We ran LDA on an ultrathin sheet of GaAgBr₄ [C2/m] (1 monolayer) and found that its CBM depth below vacuum is 4.97 eV.
We ran PBEsol on the Ge₂STe(11-20) surface [R3m] (film thickness 8.0 Å) and found that its CBM depth below vacuum is 4.09 eV.
We ran r2SCAN on the (110) surface of rock-salt AgCl [Fm-3m] (15.4 Å film) and found that its CBM depth below vacuum is 4.35 eV. In the lab, AgCl (Fm-3m) shows an electron affinity of 3 eV.
We ran PBE on the SnGe₄(100) surface [C2/m] (slab thickness 6.1 Å, H-passivated) and found that its CBM depth below vacuum is 3.69 eV.
When the Sn₃PbO₈(010) surface [Cmmm] (film thickness 10.4 Å) is calculated with PBE, the CBM depth below vacuum is 6.92 eV.
When the TiGeO₄(010) surface [Cmmm] (film thickness 13.0 Å) is calculated with PBE, the CBM depth below vacuum is 6.38 eV.
We ran PBEsol on the Pb₃SSe₂(100) surface [Immm] (film thickness 4.3 Å) and found that its CBM depth below vacuum is 3.22 eV.
When the AlScYN₃(11-20) surface [P3m1] (film thickness 9.5 Å) is calculated with HSE06, the CBM depth below vacuum is 1.72 eV.
When an ultrathin sheet of SnGe₃I₈ [R-3m] (3 layers thick) is calculated with PBE0@PBE, the CBM depth below vacuum is 3.28 eV.
When an ultrathin sheet of CdTeMoO₆ [P-42₁m] (2 layers thick) is calculated with LDA, the CBM depth below vacuum is 5.33 eV.
When the (110) surface of zinc-blende InSb [F-43m] (9.4 Å film) is calculated with PBEsol, the CBM depth below vacuum is 3.86 eV. When it is measured, the electron affinity is 4.59 eV (single crystal, (110) face, photoelectric threshold minus gap).
We ran AM05 on the CuPt-ordered AlInP₂(11-20) surface (film thickness 8.0 Å) and found that its CBM depth below vacuum is 3.92 eV.
We ran LDA on the B2 potassium chloride(110) surface (film thickness 13.2 Å) and found that its CBM depth below vacuum is 1.63 eV. Experimentally, KCl (Fm-3m) has an electron affinity of 0.413 eV.
We ran r2SCAN on the SnTiSr₂O₆(100) surface [I4/m] (film thickness 8.5 Å) and found that its CBM depth below vacuum is 3.46 eV.
We ran PBE0@PBE on an ultrathin sheet of WMoTe₄ [C2/m] (2 layers thick) and found that its CBM depth below vacuum is 3.14 eV.
When the double perovskite strontium magnesium tungstate(100) surface [I4/m] (film thickness 8.2 Å) is calculated with LDA, the CBM depth below vacuum is 3.89 eV.
We ran vdW-DF2 on the Sc₃C₂F(11-20) surface [P-3m1] (film thickness 6.6 Å) and found that its CBM depth below vacuum is 2.27 eV.
We ran SCAN on an ultrathin sheet of MoSSe and found that its CBM depth below vacuum is 4.18 eV.
We ran PBEsol on the Pb₃Se₂Te(010) surface [C2/c] (film thickness 19.8 Å) and found that its CBM depth below vacuum is 4.40 eV.
We ran HSE06@PBE on the Mg₂SSe(11-20) surface [P3m1] (film thickness 8.3 Å) and found that its CBM depth below vacuum is 3.05 eV.
When the Al₂Ga₂SiO₈(001) surface [C2/m] (film thickness 15.0 Å) is calculated with PBE, the CBM depth below vacuum is 4.97 eV.
When the (110) surface of CuAlTe2 [I-42d] (6.5 Å film) is calculated with PBE, the CBM depth below vacuum is 4.85 eV.
When Sb substituting for Se in a sheet of In2SeS (11.1% Sb) is calculated with HSEsol (remark: doubtful: the step to a band edge, which was taken from another method's bands, may not hold here), the CBM depth below vacuum is 5.99 eV.
When the GaInNSb(11-20) surface [R3m] (film thickness 3.9 Å) is calculated with PBE, the CBM depth below vacuum is 3.34 eV.